First-principles data

Crystal  Space group  Method  Imaginary part of the interband dielectric function at 0.5 eV  Imaginary part of the interband dielectric function at 0.75 eV  Imaginary part of the interband dielectric function at 1 eV  Imaginary part of the interband dielectric function at 1.25 eV  Imaginary part of the interband dielectric function at 1.5 eV  Imaginary part of the interband dielectric function at 2 eV
Cu2GeTe2Se  Cmc21  r2SCAN+rVV10  5.7  12  13  7.4  9.6  9.3